optB88-vdW//rev-vdW-DF2 gives cyclo[C(O)CHCHCHCHCH]_ad → CHCHCHCHCHCO_ad on the (100) surface of Rh (remark: the same calculation in rev-vdW-DF2 missed its lab check) a barrier height from the adsorbed reactant to the transition state of 1.03 eV.
r²SCAN+rVV10//rev-vdW-DF2 predicts that the surface step CH3OH* → CH3* + OH* on Ru (10-15) precovered by 1.8 (Cp) per nm² (in-plane cell area 1.69 nm²) (remark: the same calculation in rev-vdW-DF2 missed its lab check on clean surfaces' barriers) has a barrier height from the adsorbed reactant to the transition state of 1.49 eV, an E_a of the reverse step, with the products adsorbed apart as the reference of 3.34 eV and an energy of the activated complex relative to the reactant in the gas phase of 0.57 eV.
r²SCAN+rVV10//rev-vdW-DF2 gives the reaction Ir(Me-amd)(CO)2* → Ir(Me-amd)(CO)* + CO* on Ir(111) precovered with 1.9 Me-amd per nm² (1.61 nm² cell, Me-amd: N,N'-dimethylacetamidinate) (remark: the same calculation in rev-vdW-DF2 missed its lab check on clean surfaces' barriers) a barrier height from the adsorbed reactant to the transition state of 0.07 eV, an energy of the activated complex relative to the reactant in the gas phase of -3.69 eV and a change in transition-state energy from the clean surface, with both energies relative to the gas of 0.31 eV.
rev-vdW-DF2 predicts that CH3CH(CH3)OH* → CH3C(CH3)OH* + H* on Mo(110) precovered with 5.3 I/nm² (in-plane cell area 1.12 nm²) (remark: this method missed its lab check on clean surfaces' barriers; the layer rearranges into a higher form than its reference, and a lower one may exist) has a barrier height from the adsorbed reactant to the transition state of 1.68 eV, an energy of the activated complex relative to the reactant in the gas phase of 0.95 eV and a change in transition-state energy from the clean surface, with both energies relative to the gas of 1.10 eV.